First-principles data

Task: estimate the HSE result for a substitutional Ca impurity at the Hf site neighboring a substitutional W impurity at the Hf site in monoclinic HfO2 (space group P2_1/c, no. 14) (remark: the host may rearrange around Ca_Hf–W_Hf(+3); shallow levels aren't counted).
Answer: highest stable charge state 3 e

Task: estimate the HSE result for a substitutional Pd dopant in Si (remark: shallow levels aren't counted).
Answer: highest stable charge state 2 e and minimum stable defect charge q -1 e

Task: estimate the HSE result for a substitutional Ge impurity at the Si site neighboring a substitutional Ti impurity at the Si site in 4H-SiC (remark: shallow levels aren't counted).
Answer: highest stable charge state 0 e and minimum stable defect charge q -1 e

Task: estimate the HSE result for a substitutional S impurity at the N site neighboring a N monovacancy in GaN (remark: shallow levels aren't counted).
Answer: highest stable charge state 2 e and minimum stable defect charge q 0 e

Task: estimate the HSE result for a substitutional F impurity at the O site neighboring an O self-interstitial in sapphire (Al2O3) (remark: the host may rearrange around F_O–O_i(+2); shallow levels aren't counted).
Answer: highest stable charge state 2 e

Q: What does HSE give for a substitutional Zr impurity at the Si site neighboring an O self-interstitial in quartz (SiO2) (space group P3_221, no. 154) (remark: shallow levels aren't counted)?
A: The highest stable charge state is 2 e and the minimum stable defect charge q is -2 e.